{"formula": "monoclinic hafnium oxide", "sg": "P21/c", "case": "interstitial Mo atom, net spin 0 μB at charge +6 and 1 μB at charge +5", "xc": "DD-r2SCAN", "remark": "an unsure charge correction; such values missed their lab check", "relaxation energy (charge +6, from the geometry of charge +5) [eV]": 0.90, "Huang Rhys factor (charge +6, from the geometry of charge +5)": 22, "effective phonon energy (charge +6, along the +6/+5 configuration coordinate) [meV]": 34, "relaxation energy (charge +5, from the geometry of charge +6) [eV]": 0.96, "Huang Rhys factor (charge +5, from the geometry of charge +6)": 23, "effective phonon energy (charge +5, along the +6/+5 configuration coordinate) [meV]": 34}